First-principles data

AgCuHgSiTe4 [I-4] by r²SCAN -> calculated band gap 0.2 eV
silver bismuth diselenide (AgBiSe2) [Fd-3m, no. 227] by r2SCAN+rVV10 -> shear modulus 22 GPa, Young's modulus 59 GPa